At the LAK on r2SCAN geometries level, a Zn atom (bonded to 4 O; 2.37 Å from the defect) at an O vacancy holding two H (charge +2; as one H on metal and a hydroxyl; the missing O was bonded to 1 In, 1 Ga and 1 Zn; nearest metals Ga at 1.8 Å, In at 2.4 Å, Zn at 2.5 Å, Zn at 3.0 Å and Ga at 3.6 Å) in InGaZnO4 in the amorphous state (remark: such values missed their lab check; a learned potential made the glass; the sign means little, as η is near 1) shows a ⁶⁷Zn C_Q of -41.6 MHz.